Computed values

According to PBE, Hf_{Zr} in ZnNi4Zr (F-43m) (sublattice concentration 1/4) has an electronic density of states near the Fermi level (within about 0.4 eV) of 0.682 states/eV per atom.
According to WC, FeCo3 (Fm-3m) has an electronic density of states near the Fermi level (within about 0.4 eV) of 1.262 states/eV per atom, a spin polarization near EF of -73.28 % and a largest local spin magnetic moment μ_spin of 2.663 μB.
At the PBE level, Zr4C3N (Pm-3m) (remark: doubtful) shows an electronic density of states near the Fermi level (within about 0.4 eV) of 0.207 states/eV per atom.
According to r2SCAN+rVV10, WNbSe4 (C2/m) (remark: doubtful) has an electronic density of states near the Fermi level (within about 0.4 eV) of 0.428 states/eV per atom.